Calculated properties

According to a mean-field microkinetic model on r²SCAN+rVV10//rev-vdW-DF2 (worse than guessing on published processes), deposition of tungsten on W(110) by thermal ALD cycles of WOCl4/AlH3(N(CH3)3) (doses: 10 Pa for 2 s then 100 Pa for 10 s, with 5 s purges) (remark: this model missed its lab check; some by-products' volatility is assumed; saturation is unsure, as dense layers rebuild the surface; no growth of W, with solid Al2O3 favoured; that may be false, as this functional puts deposition too far uphill; the co-reactant alone keeps depositing its own metal) has a net per-cycle W growth at 200 °C of 0.00 atoms/nm².